Calculated properties

Formula; Symmetry; Method; Result
NaPaO3; No. 221; r2SCAN+rVV10; bulk modulus 146 GPa
WSi; No. 129; HSE06; calculated band gap 0.00 eV